GGA-PBEsol predicts that cubic perovskite CaHfO₃ (Pm-3m) (at a pressure of 12 GPa) (remark: doubtful) has a hole mass (harmonic mean over directions) of 1.176 m_e.